ordered Sn0.5Ge0.5Te, isolated sheet | HSE06 (remark: doubtful) | electron affinity (EA): 3.4 eV
YTaO4 in P21, (001) surface, 10.8 Å film | r2SCAN | electron affinity (EA): 0.7 eV
O5Ta2 (010) in Pmmn, d_slab = 13.0 Å | PBEsol (remark: doubtful: the cell's symmetry or starting geometry may have kept it from a lower structure) | electron affinity (EA): 4.7 eV; vs observed: O5Ta2 (phase not stated): electron affinity 3.3 eV
GaO3Sc (100) in C2/m, d_slab = 18.8 Å | PBE | electron affinity (EA): 2.9 eV
InN3ScY, (110) slab, ca. 10 Å thick, outermost yttrium exchanged for lanthanum | PBE | electron affinity (EA): 2.4 eV
zinc-blende AlP (110) in F-43m, d_slab = 7.8 Å | PBE | electron affinity (EA): 4.3 eV
Mo2S2SeTe, Fe substituting for Mo (next to 3 S, 2 Se and 1 Te) in a sheet, 8.33% Fe | PBEsol (remark: doubtful) | electron affinity (EA): 4.0 eV
ordered Cd0.5Hg0.5Te (11-20) in R3m, d_slab = 9.4 Å | PBE | electron affinity (EA): 4.2 eV